Computed values

compound  system  functional  remark  trap energy E$_T$ − E$_V$ for the +1/-1 transition, with respect to the a-Al$_2$O$_3$ valence band [eV]  trap depth below the conduction band of amorphous Al$_2$O$_3$, +1/-1 transition [eV]
H interstitial adjacent to the In-terminated InP(001)/Al$_2$O$_3$ interface  4.4 Å into the amorphous Al2O3 from interface 1, the upper cation-terminated (001) face of InP against Al2O3, bonded to 1 O at charge +1, bonded to 2 Al at charge -1  HSE06 hybrid DFT  one site in one model; one charge is only metastable; its depth differs with its charge; this method missed its lab check  4.03  1.41